First-principles data

Hf₅ZrS₃ (space group R3) | HISS | computed band gap 0.0 eV
Mn₂Ga₃ (space group P3̄m1), (0001)-plane biaxial strain: -2.4% | v2-sregTM | computed band gap 0.0 eV
AgRbK₂Cl₄ (space group P2/m) | DD-RSH-CAM | computed band gap 6.8 eV
Zr₅In₂C₃ (space group R3̄m) | hybrid DFT (HSE06) | computed band gap 0.0 eV
PbAg₂C₂O₆ (space group P3̄) | DSH | computed band gap 5.6 eV
V₄C₂InSn (space group P6̄m2) | SCAN+rVV10 | computed band gap 0.0 eV
Ru2RhNi2Ga5 (space group R-3m), on the lattice of Ru2RhNi2Al5 | DFT (r2SCAN) | computed band gap 0.0 eV
Ba2PdS (space group Fd-3m) | HSE12s | computed band gap 1.2 eV
As₂PTe₃ (space group P3̄m1) | hybrid DFT (HSE06) | computed band gap 0.0 eV
NaTbO2 (space group C2/m), P2/m order with 50% unlike pairs | hybrid DFT (HSE06) | computed band gap 4.5 eV
PoSe₂ (space group R3̄m), +1% uniaxial strain parallel to [11̄00] | hybrid DFT (HSE06) | computed band gap 0.8 eV
Ag₂AlH₅ (space group P4/mmm), at the lattice parameters of Na₂AlH₅ | mBEEF | computed band gap 0.4 eV
V₁₁Co (space group Immm), +2.4% strain along the [001] axis, no transverse cell relaxation | hybrid DFT (HSE06) | computed band gap 0.0 eV
Lu₃CuGeS₇ (space group P6₃), P = 7.5 GPa | DFT-PBEsol | computed band gap 1.6 eV
La₅Sn₂O₁₂ (space group C2/m) | DFT (r2SCAN) | computed band gap 0.0 eV
CaAu2Sn7 (space group I4/mmm) | HSE12 | computed band gap 0.0 eV
lithium cyanamide (space group I4/mmm), (001)-plane biaxial strain: -0.5% | optB88-vdW | computed band gap 3.7 eV
MnAgGa₂ (space group P4/mmm) | MS2 | computed band gap 0.0 eV
FeCoMn (space group Pnma), +2% strain along the [010] axis, no transverse cell relaxation | hybrid DFT (HSE06) | computed band gap 0.0 eV
Sr₄AuZn₃ (space group Pmm2) | DFT (r2SCAN) | computed band gap 0.0 eV
Y₂Sc₂O (space group P4/mmm), P = 6 GPa | DFT-PBEsol | computed band gap 0.0 eV
TaCu₂ (space group Fd3̄m), +1.6% biaxial strain in (110), no Poisson relaxation | DFT (r2SCAN) | computed band gap 0.0 eV
RhCo₆ (space group C2/m), (001)-plane biaxial strain: +1.5% | DFT (r2SCAN) | computed band gap 0.0 eV
Ba₂MgAgAl₄ (space group C2/m) | hybrid DFT (HSE06) | computed band gap 0.0 eV
GeSbTe₃ (space group P2₁/m) | hybrid DFT (HSE06) | computed band gap 0.0 eV
La₂AsN (space group Imma) | DFT (r2SCAN) | computed band gap 0.0 eV
CaAl₂SiO₆ (space group Cc) | hybrid DFT (HSE06) | computed band gap 6.6 eV
Al₃SbAs₂ (space group P3̄m1) | rVV10 | computed band gap 0.0 eV
CuP₂MoSe₆ (space group C2) | r2SCAN+rVV10 | computed band gap 0.5 eV
SrFeCr₂O₈ (space group P3̄m1), +2% uniaxial strain parallel to [112̄0] | DFT (r2SCAN) | computed band gap 0.0 eV
Al₇Sb₅As₂ (space group R3m), P = 4.5 GPa | DFT (r2SCAN) | computed band gap 0.9 eV
MgZn2HgTe4 (space group I-4) | PBEsol+U | computed band gap 0.9 eV